tetragonal LiLuO2 (#141), compare: structure
functional: PBE against the same structure
energy in PBE above the lower structure in its try's report: 7 meV per atom